Computed values

MACE-MPA-0 (machine-learned potential) run on Cu2ZnSnS2TeSe (Cm) finished: cell volume per atom = 23 A^3/atom